DFT results

Task: estimate the HSE06 result for the (110) Ta₅Rh₄Pd surface [P4/mmm] (film thickness 8.0 Å).
Answer: DOS near EF (about ±0.2 eV) 0.760 states/eV per atom

Task: estimate the SG4 result for the (110) surface of ScTiCu4Al2 [I41/amd] (10.7 Å film).
Answer: DOS near EF (about ±0.2 eV) 0.549 states/eV per atom

Task: estimate the LDA result for the (10-10) surface of Y3Rh2NiIn3 [P-62m] (6.4 Å film).
Answer: DOS near EF (about ±0.2 eV) 0.643 states/eV per atom

Q: What does vdW-DF3-opt1 give for the (100) BaMg₂PtAu surface [I4mm] (film thickness 6.6 Å) (remark: doubtful)?
A: The DOS near EF (about ±0.2 eV) is 0.305 states/eV per atom.

Q: What does r²SCAN-L give for the (001) Ti₂RhS₄ surface [C2/m] (film thickness 10.4 Å)?
A: The DOS near EF (about ±0.2 eV) is 0.562 states/eV per atom.

Q: What does r²SCAN+SOC give for the (111) MgGa₃ surface [Pm3̄m] (film thickness 11.9 Å)?
A: The DOS near EF (about ±0.2 eV) is 0.321 states/eV per atom.

Q: What does r²SCAN+rVV10 give for the (001) WMo₂O₆ surface [P4₂/mnm] (film thickness 12.1 Å)?
A: The DOS near EF (about ±0.2 eV) is 0.361 states/eV per atom.

Task: estimate the r²SCAN+SOC result for the (101̄1) AlB2-type hafnium diboride surface [P6/mmm] (film thickness 14.9 Å).
Answer: DOS near EF (about ±0.2 eV) 0.169 states/eV per atom

Q: What does BEEF-vdW give for Ru₃CoNiAl₅ [P4mm]?
A: The DOS near EF (about ±0.2 eV) is 0.554 states/eV per atom.

Task: estimate the PBEsol result for a (100) film of Ti₃Ru₄Al (slab thickness ca. 9 Å, Miller indices {110} referred to the underlying cubic lattice).
Answer: DOS near EF (about ±0.2 eV) 0.681 states/eV per atom

Q: What does HISS give for the (101) Ti₅AlPb₂ surface [I4/mcm] (film thickness 4.6 Å)?
A: The DOS near EF (about ±0.2 eV) is 0.647 states/eV per atom.

Q: What does LDA give for Au₃Ag₇ [C2/m]?
A: The DOS near EF (about ±0.2 eV) is 0.272 states/eV per atom.

Q: What does LDA give for the (11-20) surface of Mg4IrPtSi2 [P-6m2] (8.4 Å film)?
A: The DOS near EF (about ±0.2 eV) is 0.285 states/eV per atom.

Q: What does LDA give for ScNi₂Zn [P4/mmm]?
A: The DOS near EF (about ±0.2 eV) is 0.448 states/eV per atom.

Task: estimate the r²SCAN result for TiVMo2N4 [P3m1].
Answer: DOS near EF (about ±0.2 eV) 0.510 states/eV per atom

Task: estimate the WC result for the (010) CuP₄ surface [P2₁/c] (film thickness 9.7 Å) (remark: doubtful).
Answer: DOS near EF (about ±0.2 eV) 0.339 states/eV per atom